According to DFT (PBEsol), the band of the antisymmetric Si-O stretch of OH bonded to Si (one mode per cell) at the reacting site before the step Si-O-H* + HfCl4 → Si-O-HfCl3* + HCl (earlier: SiCl4 binds at O-H and loses Cl as HCl, then H2O replaces the grafted group's Cl with OH, releasing HCl (three times)) on α-cristobalite SiO$_2$(101) surface with 4.9 single silanol groups per nm² (cell area 1.6 nm²) (remark: such values missed their lab check in r2SCAN+rVV10) has a harmonic wavenumber of 968 cm^-1.